Calculated properties

Within PET-OMAD-S (machine-learned potential), Ga₅P₄Sb (space group I4̄m2, #119) is found to have an incompressibility of 71 GPa.
Sc₃Pd₂Mg₃Si (space group P6̄2m, #189) was studied in DFT-PBEsol, where its room-temperature resistivity equals 44.1 μΩ cm.
Within DFT-PBEsol, BaIrNiGa (space group R3m, #160) is found to have a direction-averaged resistivity scaling figure of merit (ρ_0λ) of 32.04 10⁻¹⁶ Ω m², a resistivity–mean free path product in the basal plane of 23.98 10⁻¹⁶ Ω m², a ρ_0λ along c of 97.73 10⁻¹⁶ Ω m² and a Poisson's ratio (Voigt–Reuss–Hill average) of 0.373.
Within DFT-HSE06, K₃SbTe₃ (space group R3m, #160) is found to have a calculated minimum direct band gap of 1.581 eV.
Ba₃Pd₃Zn₃GaSi₂ (space group Cm, #8) was studied in DFT-r2SCAN, where its lowest zone-centre optic mode frequency (negative when imaginary) equals 27.38 cm^-1.
CsLiSnBr₄Cl₂ (space group C2, #5) (-2% biaxial strain in the (001) plane) was studied in DD-RSH-CAM, where its calculated minimum direct band gap equals 5.396 eV.
Sn₂GeSi₉ (space group P3m1, #156) (+2.4% uniaxial strain along [0001], other dimensions held) was studied in r2SCAN-L, where its density of states within about 0.4 eV of the Fermi energy equals 0.127 states/eV per atom, its strain energy per atom equals 7.324 meV atom⁻¹ and its tension-positive uniaxial stress equals 4.200 GPa.
Within DFT-PBEsol, delafossite PdCoO₂ (space group R3̄m, #166) (+2.4% biaxial strain in the (0001) plane) is found to have a density of states within about 0.2 eV of the Fermi energy of 0.179 states/eV per atom, a Fermi-surface average of v_F of 4.863 10⁵ m/s, a strain energy per atom of 13.30 meV atom⁻¹ and an avg. in-plane stress (+ = tension) of 8.395 GPa.
ScGaAl2N4 (space group P3m1) (-1% uniaxial strain along [0001]) was studied in DFT-r2SCAN, where its lattice parameter a equals 3.224 angstrom, its c equals 10.28 angstrom, its theoretical density equals 4.033 g/cm³, its mean nearest-neighbour (NN) spacing equals 1.924 angstrom, its minimum first-shell coordination distance d_min of Al equals 1.888 angstrom and its first-shell Al bond distance (max.) equals 1.940 angstrom.
Within DFT-r2SCAN, LaCu₂Sn₃ (space group P6/mmm, #191) is found to have a lowest zone-centre optic mode frequency (negative when imaginary) of -25.17 cm^-1.
Pt₁₀GaSn (space group P1̄, #2) was studied in WC (remark: doubtful: it includes the strain energy of another functional's geometry), where its energy of mixing ΔE_mix (reference states: Pt₅Sn and Pt₅Ga, both in space group C2/m) equals 4.218 meV atom⁻¹.
WSeTe (space group C2/m, #12) was studied in rVV10, where its density of states within about 0.2 eV of the Fermi energy equals 0.266 states/eV per atom.
Hf₂Ti₃Ir (space group R3̄m, #166) was studied in SCAN+rVV10, where its volume equals 17.5 Å3/atom.
Within DFT-PBEsol, Au₃NbSe₂Te₂ (space group Cmm2, #35) is found to have a transverse elastic wave velocity in the polycrystal of 1.518 km/s and a Debye temperature from elastic constants of 165.4 K.
double perovskite Ba₂ScNbO₆ was studied in DFT-HSE06, where its volume equals 13.9 Å3/atom.
Within PBEsol on HSE06 bands with spin–orbit coupling, α-AgAlO₂ (-0.75% uniaxial strain along [1-100]) is found to have an orientation-averaged electron mobility at room temperature of 98.89 cm²/Vs, a μ_e along the stress axis at room temperature of 57.63 cm²/Vs, an average electron mobility perpendicular to the stress at room temperature of 119.5 cm²/Vs, a direction-averaged hole drift mobility at room temperature of 15.56 cm²/Vs, a hole mobility along the stress direction at room temperature of 18.74 cm²/Vs and a mean transverse hole mobility μ_h (⊥ loading axis, T = 300 K) of 13.97 cm²/Vs.